DFT results

[DFT-PBEsol] Si(100)-p(2×2) (clean, buckled dimers), band of the antisymmetric deformation of CH3 bonded to Si (6 modes per cell) at the reacting site after the step SiMe3Cl → SiMe3* + Cl*, lateral cell size 1.2 nm² (remark: the product may have lower forms): intensity-weighted mean harmonic frequency = 1371 cm⁻¹
[r²SCAN+rVV10] α-cristobalite SiO2(101) surface with 4.9 single silanol groups per nm², band of the skeletal bend at Mo bonded to five C and O (mixed with the skeletal bend at C bonded to Mo and O; one mode per cell) at the reacting site after the step Mo(CO)6 → Mo(CO)5* + CO, lateral cell size 1.6 nm² (remark: such values missed their lab check in r2SCAN+rVV10; the product may have lower forms): harmonic vibrational frequency = 645 cm⁻¹, harmonic frequency ω of the deuterated analog (D for H) = 643 cm⁻¹